Compound & System & Functional & Remark & Result \\
\hline
Mo(110)-(2×1)-O, 0.5 ML O in threefold hollow sites & one impact of a neutral 15 eV Ar atom, incident along the normal, aimed at a point 0.1 Å from the middle of the widest gap between the top atoms, on a line that passes 1.57 Å from Mo 0.1 Å below the top and 1.60 Å from Mo 0.1 Å below the top, slab at 0 K, depths below the host's highest atom, negative above it & r2SCAN molecular dynamics & one trajectory, not a mean & distance from the projectile to the nearest atom at 1.3 fs 3.80 Å; distance from the projectile to the nearest atom at 8.9 fs 3.36 Å; distance from the projectile to the nearest atom at 16.6 fs 3.00 Å; distance from the projectile to the nearest atom at 24.5 fs 2.54 Å; distance from the projectile to the nearest atom at 33.1 fs 2.09 Å; distance from the projectile to the nearest atom at 40 fs 1.92 Å \\
clean (100) surface of MgO & one impact of a neutral 5 eV H atom, incident along the normal, aimed at a point 0.1 Å from the highest Mg atom, on a line that passes 0.10 Å from Mg at the top and 0.09 Å from O 2.1 Å below the top, slab at 0 K, depths below the host's highest atom, negative above it & r2SCAN molecular dynamics & one trajectory, not a mean & distance from the projectile to the nearest atom at 0.3 fs 3.35 Å; distance from the projectile to the nearest atom at 2.3 fs 2.72 Å; distance from the projectile to the nearest atom at 4.3 fs 2.09 Å; distance from the projectile to the nearest atom at 6.4 fs 1.47 Å; distance from the projectile to the nearest atom at 8.7 fs 1.09 Å; distance from the projectile to the nearest atom at 10.3 fs 1.34 Å \\
freestanding monolayer h-BN & one impact of a neutral 35 eV Ar atom, incident along the normal, on a line that passes 0.71 Å from B at the top and 0.73 Å from N at the top, slab at 0 K, depths below the host's highest atom, negative above it & r2SCAN molecular dynamics & one trajectory, not a mean & distance from the projectile to the nearest atom at 1 fs 3.49 Å; distance from the projectile to the nearest atom at 6 fs 2.86 Å; distance from the projectile to the nearest atom at 11 fs 2.24 Å; distance from the projectile to the nearest atom at 16.4 fs 1.68 Å; distance from the projectile to the nearest atom at 21.9 fs 1.39 Å; distance from the projectile to the nearest atom at 25.6 fs 1.51 Å \\
non-crystalline Al₂O₃ with F, in reconstructed form & one impact of a neutral 25 eV H atom, incident along the normal, aimed at a point 0.1 Å from the highest Al atom, on a line that passes 0.84 Å from F 1.3 Å above the top and 0.10 Å from Al at the top, slab at 0 K, depths below the host's highest atom, negative above it & r2SCAN molecular dynamics & one trajectory, not a mean; a learned potential made the glass & distance from the projectile to the nearest atom at 0.1 fs 2.84 Å; distance from the projectile to the nearest atom at 1 fs 2.24 Å; distance from the projectile to the nearest atom at 2 fs 1.68 Å; distance from the projectile to the nearest atom at 2.9 fs 1.18 Å; distance from the projectile to the nearest atom at 3.8 fs 0.89 Å; distance from the projectile to the nearest atom at 4.9 fs 0.91 Å \\
rearranged a-Si₃N₄ + F + NH system & one impact of a neutral 25 eV Ne atom, incident along the normal, aimed at a point 0.1 Å from the highest Si atom, on a line that passes 0.69 Å from F 0.6 Å above the top and 0.10 Å from Si 0.8 Å below the top, slab at 0 K, depths below the host's highest atom, negative above it & r2SCAN molecular dynamics & one trajectory, not a mean; a learned potential made the glass & distance from the projectile to the nearest atom at 0.8 fs 2.82 Å; distance from the projectile to the nearest atom at 5 fs 2.20 Å; distance from the projectile to the nearest atom at 9.3 fs 1.61 Å; distance from the projectile to the nearest atom at 13.2 fs 1.34 Å; distance from the projectile to the nearest atom at 15.8 fs 1.47 Å; distance from the projectile to the nearest atom at 22.7 fs 2.05 Å \\
initially clean buckled-dimer Si(100)-p(2×2) with 13.5 F atoms added per nm² & one impact of a neutral 25 eV H atom, incident along the normal, aimed at a point 0.1 Å from the highest Si atom, on a line that passes 1.30 Å from F 0.8 Å above the top and 1.50 Å from F 0.6 Å above the top, slab at 0 K, depths below the host's highest atom, negative above it & r2SCAN molecular dynamics & the pseudopotentials make the closest collision's repulsion too low; one trajectory, not a mean & distance from the projectile to the nearest atom at 0.1 fs 2.86 Å; distance from the projectile to the nearest atom at 1 fs 2.32 Å; distance from the projectile to the nearest atom at 2 fs 1.83 Å; distance from the projectile to the nearest atom at 2.9 fs 1.45 Å; distance from the projectile to the nearest atom at 4 fs 0.81 Å; distance from the projectile to the nearest atom at 4.5 fs 0.70 Å \\
bare W(110) surface & one impact of a neutral 5 eV Cl atom, incident along the normal, on a line that passes 0.87 Å from W at the top and 0.84 Å from W 2.1 Å below the top, slab at 0 K, depths below the host's highest atom, negative above it & r2SCAN molecular dynamics & one trajectory, not a mean & distance from the projectile to the nearest atom at 1.3 fs 3.58 Å; distance from the projectile to the nearest atom at 11.4 fs 2.97 Å; distance from the projectile to the nearest atom at 20.9 fs 2.36 Å; distance from the projectile to the nearest atom at 32.9 fs 1.77 Å; distance from the projectile to the nearest atom at 34.9 fs 1.76 Å; distance from the projectile to the nearest atom at 46.4 fs 2.25 Å \\
α-quartz SiO₂(0001) with 9.7 geminal silanols per nm² after substituting F for 9.7 OH per nm² & one impact of a neutral 50 eV Ar atom, incident along the normal, on a line that passes 1.19 Å from F 1.3 Å above the top and 1.39 Å from Si at the top, slab at 0 K, depths below the host's highest atom, negative above it & r2SCAN molecular dynamics & one trajectory, not a mean & distance from the projectile to the nearest atom at 0.8 fs 3.25 Å; distance from the projectile to the nearest atom at 5 fs 2.65 Å; distance from the projectile to the nearest atom at 9.2 fs 2.10 Å; distance from the projectile to the nearest atom at 13.5 fs 1.68 Å; distance from the projectile to the nearest atom at 18.2 fs 1.66 Å; distance from the projectile to the nearest atom at 23.2 fs 2.09 Å \\
chlorinated HfO₂(-111) (monoclinic) with 2.3 terminal Cl and 6.9 bridging Cl per square nanometre & one impact of a neutral 25 eV Ar atom, incident along the normal, aimed at a point 0.1 Å from the middle of the widest gap between the top atoms, on a line that passes 0.14 Å from O 0.6 Å below the top and 1.89 Å from Hf 0.1 Å below the top, slab at 0 K, depths below the host's highest atom, negative above it & r2SCAN molecular dynamics & one trajectory, not a mean & distance from the projectile to the nearest atom at 39.9 fs 1.76 Å; distance from the projectile to the nearest atom at 41.8 fs 1.74 Å; distance from the projectile to the nearest atom at 86.1 fs 2.33 Å; distance from the projectile to the nearest atom at 158.7 fs 2.95 Å; distance from the projectile to the nearest atom at 221.7 fs 3.44 Å; distance from the projectile to the nearest atom at 263.7 fs 4.13 Å \\
bare Si₀.₅Ge₀.₅(100)-p(2×2) with asymmetric dimers & one impact of a neutral 15 eV Ar atom, incident along the normal, aimed at a point 0.1 Å from the middle of the widest gap between the top atoms, on a line that passes 0.51 Å from Ge 2.9 Å below the top and 1.52 Å from Ge 4.3 Å below the top, slab at 0 K, depths below the host's highest atom, negative above it & r2SCAN molecular dynamics & one trajectory, not a mean & distance from the projectile to the nearest atom at 48.7 fs 1.90 Å; distance from the projectile to the nearest atom at 63.6 fs 2.37 Å; distance from the projectile to the nearest atom at 91.8 fs 2.51 Å; distance from the projectile to the nearest atom at 121.5 fs 2.87 Å; distance from the projectile to the nearest atom at 161 fs 3.38 Å; distance from the projectile to the nearest atom at 186.6 fs 4.01 Å \\